{"compound": "tetragonal Lu₂PtO₂", "space_group": "I4/mmm, tetragonal", "method": "WC", "formation energy from the elements [eV per atom]": -2.66}
{"compound": "rhombohedral RaSrBr₄", "space_group": "R3̄m, rhombohedral", "method": "DFT (r2SCAN)", "formation energy from the elements [eV per atom]": -2.57}